Q: What does DFT-r2SCAN give for MgCrO4 (Cmcm)?
A: The net magnetization is 0.00 μ_B/atom.

Q: What does DFT-r2SCAN give for orthorhombic antiperovskite Sr$_{3}$SiO?
A: The net magnetization is 0.00 μ_B/atom.

Task: estimate the DFT-r2SCAN result for Co9Ge4B2 (I-42m).
Answer: net magnetization 0.46 μ_B/atom

Task: estimate the r²SCAN+rVV10 result for the silver palladium oxide AgPdO$_{2}$ (P2/m, #10).
Answer: net magnetization 0.00 μ_B/atom

Task: estimate the DFT-r2SCAN result for Ni6InPb (P4/mmm) (remark: the magnetic order is undecided).
Answer: net magnetization 0.00 μ_B/atom

Task: estimate the DFT-r2SCAN result for the lithium barium selenide Li$_{2}$BaSe$_{2}$ (P-3m1, #164).
Answer: net magnetization 0.00 μ_B/atom

Q: What does DFT-r2SCAN give for Ag2ZnSiS4 (Pc)?
A: The net magnetization is 0.00 μ_B/atom.

Task: estimate the DFT-r2SCAN result for intermetallic LuNiGa (Pnma, #62).
Answer: net magnetization 0.00 μ_B/atom